Computed values

At the r2SCAN+rVV10 level, a top Hf atom (originally bonded to 4 O and 3 Cl) carrying 2 hfac (the surface has 2 Cl fewer) on Cl-terminated (-111) surface of monoclinic HfO2 with 9.2 Cl atoms per nm² (in-plane supercell area: 1.31 nm2) (remark: includes the strain of a crowded layer) shows an atoms-in-molecules (AIM) Bader charge of Hf of 2.71 e, a total ligand charge by Bader partitioning of -1.41 e, an outward movement of the Hf atom of 2.63 Å, a shortest surface bond of the Hf atom of 2.04 Å and a number of remaining Hf–surface bonds of 3.